Simulation summary

Q: What does ωB97X-D3(BJ) give for the gas-phase ligand exchange Sb(N(CH3)2)3 + BH3 → SbH(N(CH3)2)2 + BH2N(CH3)2?
A: The r(Sb–N) of the reacting bond in the first reactant is 2.01 Å, the Mayer bond order of the reacting Sb-N bond in the first reactant is 0.89, the Sb Hirshfeld charge (first reactant) is 0.45 e, the bond distance d(B–H) (reactant 2, reacting bond) is 1.20 Å, the Mayer bond order of the second reactant's reacting boron–hydrogen bond is 0.98 and the B Hirshfeld charge (reactant 2) is 0.18 e.